Simulation summary

- MoTaC₂ (P3m1, No. 156): HSE06 computed band-gap energy 0.0 eV
- LaAuAl5 (P4/mmm): r2SCAN+SOC computed band-gap energy 0.0 eV
- AuSn₂ (Pnnm, No. 58), +3% biaxial strain in the (010) plane: HSE06 computed band-gap energy 0.0 eV [experiment: unstrained AuSn2 (Pbca): band gap 0 eV (a metal, no gap)]
- HfSi₂GeSe₈ (Cmm2, No. 35): SCAN computed band-gap energy 0.0 eV